First-principles data

With PBEsol, we obtain for a neutral vacancy on the Ru sublattice (next to 3 Pt and 9 Ru) in Ru₅Pt [P-62m] (36-atom cell) an average DOS within approximately ±0.4 eV of the Fermi level of 0.942 states/eV per atom.
Calculations on a neutral vacancy on the Mo sublattice (next to 3 S and 3 Se) in TaMoS₃Se [P3m1] (36-atom cell, from the pure elements) with r2SCAN-L (remark: doubtful: it includes the strain energy of another functional's geometry) yield an E_f of 5.47 eV.
Calculations on YAu₄Sn [P4/mmm] with rMS-RPBEl yield an average DOS within approximately ±0.4 eV of the Fermi level of 0.345 states/eV per atom.
Calculations on Y4Zn3Ga [R-3m] with r²SCAN yield a formation energy from the elements of -0.49 eV per atom.
Calculations on SrIrCuZn(11-20) surface [R3m] (8.6 Å film) with r²SCAN yield a mean nearest-neighbour distance of 2.568 Å, a slab thickness d between the centres of the outermost atoms of 6.612 Å and a shortest interatomic distance of 2.446 Å.
With r²SCAN, we obtain for a Cd atom occupying a Mg lattice site (6-fold site) in CaMg₄Rh [Pmma] (1 in 16) a lattice parameter a of 8.682 Å, a length of lattice vector b of 4.193 Å, a unit-cell edge length c of 7.563 Å, a ⟨d⟩ from the doped site to its 2 NNs of 2.715 Å and a per-atom volume change ΔV/V_0 of -0.306 %.
Calculations on TiCo₃Al₂ [P4/mmm] with OFR2 yield a magnetic moment of 0.20 μB/atom.
Calculations on a neutral vacancy on the P sublattice (3-fold site) in Al₃BN₂P₂ [P3m1] (32-atom cell) with r2SCAN-L yield an average DOS within approximately ±0.4 eV of the Fermi level of 0.111 states/eV per atom.
With PBEsol, we obtain for VNi [Cmmm] a cell volume per atom of 11.6 Å^3/atom.
With BEEF-vdW, we obtain for a neutral Al-on-Zr antisite defect in ZrIrCuAl [F-43m] (32-atom cell, from the pure elements) (remark: doubtful: it includes the strain energy of another functional's geometry) an E_f of 0.18 eV.
Calculations on a neutral Si vacancy (site 2 of 15) in SnSi15 [P3m1] (64-atom cell) with MS-PBEl yield an average DOS within approximately ±0.4 eV of the Fermi level of 0.083 states/eV per atom.
Calculations on Sn substituting for Al (site 2 of 2) in Ga4Al4PAs7 [R3] (1 in 8) with r2SCAN+D3(BJ) yield a ΔE_sub of 1.27 eV.